DFT results

| Formula | Space group | Case | Method | Remark | Result | observed |
|---|---|---|---|---|---|---|
| tetragonal Ag2HgSnS4 | I-42m, No. 121 | +1% uniaxial deformation along [001] | r2SCAN+SOC | - | total energy per atom referenced to zero strain 0.211 meV per atom; stress along the uniaxial loading direction (positive for tension) 0.277 GPa | - |
| orthorhombic Sc2Rh2Zn | Immm, No. 71 | - | PBEsol+DMFT | - | largest local d moment surviving at long times in the paramagnet 0.000 μB; highest instantaneous on-site magnetic moment of the d electrons 1.129 μB; quasiparticle mass enhancement 1/Z 1.029 | - |
| VWS2Te2 | P3m1 | on the lattice of NbWS2Te2 | rVV10 | without LO-TO splitting | highest phonon wavenumber at q = 0 (without LO–TO splitting) 354 1/cm | - |
| orthorhombic MgNiO2 | Pmmm, No. 47 | - | DD-r2SCANH | - | theoretical band gap E_g 3.81 eV | - |
| tetragonal TaRh | P4/mmm, No. 123 | - | SG4 | - | volume per atom 15.4 Å³ per atom | - |
| B20 NiSi | P213 | - | r²SCAN | - | lattice parameter along the a axis 4.465 Å; density ρ 6.474 g/cm^3; nearest-neighbor distance averaged over all atoms 2.334 Å | NiSi (B31 (MnP type), Pnma): density = 5.86 g/cm³ |
| orthorhombic In3AlPSb3 | Amm2, No. 38 | - | HSE12s | - | theoretical E_g^dir 0.444 eV; m_h* (harmonic average over directions) 0.108 m_e | - |
| AlSe | R-3m | on the lattice of AlTe | DFT-LDA | - | theoretical band gap E_g 0.45 eV | - |
| Ca4N2ClI | P-6m2 | -3% uniaxial strain along [11-20] | DFT-LDA | without LO-TO splitting | highest phonon wavenumber at q = 0 (without LO–TO splitting) 525 1/cm | - |
| WAs2 | C2/m | +3% uniaxial strain along [010] | GGA-PBEsol | without LO-TO splitting | highest phonon wavenumber at q = 0 (without LO–TO splitting) 291 1/cm | - |
| tetragonal Pt2CuAl | I4/mmm, No. 139 | - | RPA@r2SCAN | - | formation energy per atom -0.74 eV atom⁻¹ | - |
| triclinic ZnGa2STe2Se | P1, No. 1 | ε_biax = -0.8% in the (100) plane | r²SCAN | - | ε_s 10.7 | - |
| Mo2CrMn3 | R-3m | +0.5% biaxial strain in the (0001) plane | GGA-PBEsol | - | lowest optical phonon frequency at Γ (imaginary shown as negative) 138.2 1/cm | - |
| BiSF | P3m1 | - | PBEsol+D3(BJ) | doubtful: it relaxed to a cell whose proportions differ from the given one's by over 8% | theoretical band gap E_g 1.41 eV | - |
| trigonal Na2PdC2 | P-3m1, No. 164 | - | GGA-PBEsol | - | volume per atom 17.9 Å³ per atom | - |
| trigonal La3TeS2 | P-3m1, No. 164 | - | PET-OMat-S (machine-learned potential) | - | formation energy per atom -1.96 eV atom⁻¹ | - |